Simulation summary

We ran r2SCAN meta-GGA on an O atom (bonded to 2 Ga and 1 Zn; 2.78 Å from the defect) at interstitial H (charge -1; as H on metal; nearest metals Ga at 1.6 Å, Zn at 2.1 Å, Ga at 3.2 Å, Zn at 3.4 Å and In at 3.7 Å) in amorphous InGaZnO4 of low density (4.75 g/cm³) (remark: not checked against measurements; a learned potential made the glass; usually not the lowest form at this charge; without the cell's charged background, about 0.2 eV higher per unit of positive charge; with the core hole its sign may differ) and found that its O 1s binding energy shift without final-state effects, relative to the O average in the defect-free film is -0.40 eV and its initial-state chemical shift of the O 1s XPS binding energy from the same atom's defect-free value is -0.13 eV.